First-principles data

a rearranged form of fluorinated rutile TiO2(110), with terminal F and bridging F, after adsorbing 7.0 HF per nm², 1.15 nm² cell by r2SCAN+rVV10 (remark: a rebuilt layer, which a real surface needn't reach; sensitive to the slab's thickness) -> mean Bader charge before the modification (lifted surface Ti bonded to 2 F of the added atoms) 2.41 e, mean Bader charge after the modification (lifted surface Ti bonded to 2 F of the added atoms) 2.48 e, mean length of the intact back bonds to O before the modification (lifted surface Ti bonded to 2 F of the added atoms) 1.865 Å, mean length of the intact back bonds to O after the modification (lifted surface Ti bonded to 2 F of the added atoms) 2.087 Å
COOH(ads) → CO(ads) + OH(ads) on Mo(321) by RPBE//rev-vdW-DF2 (remark: not checked against measurements) -> reaction energy (each species adsorbed separately) -1.54 eV
Co(0001) (clean surface), reaction C6H17N2Si* + H2O → SiMe2(NMe2)2 + OH* at a full inhibitor layer of bis(dimethylamino)dimethylsilane (bound by SiMe2(NMe2)2 → SiC6H17N2* + ½ H2; 0.7 per nm²), 1.47 nm² of surface per supercell by r2SCAN+rVV10 -> H-C distance at the transition state (a bond that the reaction forms) 1.41 Å, O-H distance at the transition state (a bond that the reaction breaks) 1.22 Å, C-Co distance at the transition state (a bond that the reaction breaks) 2.30 Å, N-Co distance at the transition state (a bond that the reaction breaks, shorter of two) 2.18 Å, N-Co distance at the transition state (a bond that the reaction breaks, longer of two) 2.18 Å, lower bound on the transition state's imaginary frequency 1269 cm-1
a-Si:H with C_H = 10 at.% (simulation cell: H12Si108), one H2O molecule, at the limiting aperture of a single model cell, centered 0.65 Å from the closest atom of the undeformed glass, with a nearest contact of 1.57 Å from diffusant H to network H by rev-vdW-DF2 on r2SCAN+rVV10 geometries (remark: not checked against measurements; a learned potential made the glass; for the intact gas, which may also react with the glass; what the saddle joins is unconfirmed) -> barrier to permeation (highest point of the easiest path through the glass, relative to the free gas) 1.37 eV, barrier to diffusion (highest point of the easiest path through the glass, relative to the lowest site) 1.55 eV
Al2O3-covered, gallium-terminated GaAs(001), O atom (bonded to 1 Al at 1.70 Å and 1 Ga at 1.79 Å with an angle of 121°; 0.4 Å into the GaAs from the interface) in a stack by PBEsol ΔSCF on HSE06 geometries (remark: atoms' shifts narrowly missed their lab check; one small model of the interface; includes this model's interface dipole) -> core-level O 1s binding-energy shift (relative to the mean line inside the amorphous Al2O3) -2.43 eV, initial-state part of the O 1s shift (relative to the mean line inside the amorphous Al2O3) -1.36 eV, final-state (screening) part of the O 1s shift (relative to the mean line inside the amorphous Al2O3) -1.07 eV
dissociation of SiBrN(CH3)2* into SiN(CH3)2* and Br* on Si-terminated hexagonal MoSi2(10-11) by harmonic transition-state theory on optB88-vdW//rev-vdW-DF2 (remark: the same calculation in rev-vdW-DF2 missed its lab check on barriers; the surface itself rearranges) -> log10 of the backward rate constant in s⁻¹ (300 °C, per site at unit coverages) 4.7
gallium monoarsenide (space group F-43m), uniaxial tension along [111] superimposed on a constant hydrostatic tensile stress of 2 GPa, other stress components relaxed, stress and strain relative to the hydrostatic state by r2SCAN -> shortest Ga-As distance (among the unstrained crystal's neighbours, at the highest stress) 2.5 Å, longest Ga-As distance (among the unstrained crystal's neighbours, at the highest stress) 2.83 Å
amorphous InGaZnO4 (cooled at 3 K/ps), hydroxyl's O at interstitial H (charge +1) by r2SCAN ΔSCF (remark: a learned potential made the glass; some sites include a lasting rearrangement of the glass) -> scatter (1σ) of the core-level O 1s binding-energy shift (over 26 sites) 0.28 eV
h-boron nitride, substitutional carbon impurity at the boron site, at the measured lattice, charge 0, spin 1/2, about C3v symmetry, nucleus: N with 3 B at 1.44 to 1.45 Å, 3.24 Å from the atom with the most spin by HSE06 -> principal ¹⁴N hyperfine value (smallest in size) 0.55 MHz, principal ¹⁴N hyperfine value (middle in size) 0.55 MHz, principal ¹⁴N hyperfine value (largest in size) 1.10 MHz, core-polarization part of the isotropic ¹⁴N hyperfine coupling -0.03 MHz
monoclinic HfO2(-111) hydroxylated to 2.3 bridged and 2.3 terminal OH groups/nm², surface Hf atom (bonded to 7 O; 1.8 Å below the adsorbate-free surface's top heavy atom) beside reacted tBuCOOH (split into C5H9O2 (on Hf) and H (on O)), at a coverage of 0.76/nm² by HSE06 ΔSCF on r2SCAN+rVV10 geometries (remark: its lab check passed, but had no case like this; other products may be lower; less sure for a transition metal in a compound) -> core-level Hf 4f7/2 binding-energy shift (relative to the substrate's own line) 0.18 eV
F⁻-induced Ge–O bond scission of GeH3-OH in water, microsolvated by 3 extra waters, 1 mol/L etchant, associative route by r2SCAN-D4/SMD//B3LYP-D4 (remark: this method missed its lab check; no saddle was found, so a constrained structure stands in for it) -> Gibbs energy of the first transition state relative to the separated reactants (Ge-F forms, 25 °C) 44.8 kJ/mol, Gibbs energy of the second transition state relative to the separated reactants (Ge-O breaks and H transfer, 25 °C) 80.3 kJ/mol
antipolar Hf0.5Zr0.5O2 (orthorhombic, Pbca, No. 61) with site occupancies of 6.25% Ga (cation) and 3.12% F (anion), relaxed lattice parameters and positions (zero stress), one Hf15Zr15Ga2O62F2 SQS, no configurational averaging by HSE06 on r2SCAN+rVV10 geometries (remark: not checked against measurements) -> energy relative to the polar Pca21 phase 6.8 meV per formula unit
a 6-atom Ag cluster on Pt(111), lowest form found, unreacted with the surface by PBEsol (remark: the same calculation in r2SCAN+rVV10 missed its lab check) -> binding energy per atom against isolated adatoms (positive if bound) 0.20 eV, energy to detach one atom as an isolated adatom 0.29 eV, energy per atom relative to the bulk metal 0.00 eV, binding energy per atom against free atoms (positive if bound) 3.09 eV, energy to split into adsorbed clusters of 4 and 2 atoms 0.51 eV, energy to split into adsorbed clusters of 3 and 3 atoms 0.47 eV
sandwich of non-crystalline Al2O3 between TiN(001) slabs (oxygen content raised by 5.2 atoms per nm²), O atom (bonded to 2 Al at 1.78 to 1.80 Å and 1 Ti at 2.03 Å; 3.0 Å from the defect's centre; 2.1 Å into the amorphous Al2O3 from the electrode's outer plane) at an N vacancy (in the electrode's outer plane) in a stack by r2SCAN ΔSCF (remark: atoms' shifts narrowly missed their lab check; one small model of the interface; the stack has a lower, rebuilt form; includes a wider rearrangement of the stack; atoms move off their sites; the oxide's binding energies are probably too high) -> core-level O 1s binding energy (from the Fermi level, calibrated to one measured line) 531.15 eV
ZB indium monoarsenide, substitutional erbium impurity at the indium site, electrically neutral, 1x10^20 defects/cc by HSE06 (partly with r2SCAN force constants) + T-matrix and Boltzmann transport (remark: the same calculation in r2SCAN missed its lab check) -> mean phonon-defect scattering rate (0.5 THz) 0.20 ns⁻¹, mean phonon-defect scattering rate (1 THz) 7.6 ns⁻¹, mean phonon-defect scattering rate (1.5 THz) 71 ns⁻¹, mean phonon-defect scattering rate (2 THz) 26 ns⁻¹
a-Si3N4 surface bearing 4.3 NH2 groups and 4.3 NH groups per nm², MoCl5 adsorbed on a full inhibitor layer of dichlorodimethylsilane (bound by SiMe2Cl2 + H* → SiC2H6Cl* + HCl; 2.6 per nm²), 1.16 nm² of surface per supercell by r2SCAN+rVV10 (remark: not checked against measurements; its electronic state is in doubt; one patch of a glass that a learned potential made; the slab has a lower form) -> molecular adsorption energy (negative if bound) -0.61 eV